At the ωB97M-V//ωB97X-D3(BJ) level, the gas-phase dissociation ZnCl(OMe)⁻ → Zn(OMe)⁻ + Cl (remark: not checked against measurements) shows a D(0 K) of 3.56 eV. According to ωB97M-V//ωB97X-D3(BJ), the gas-phase dissociation GeCl3(OMe)⁺ → GeCl2(OMe) + Cl⁺ (remark: not checked against measurements) has a D(0 K) of 6.61 eV.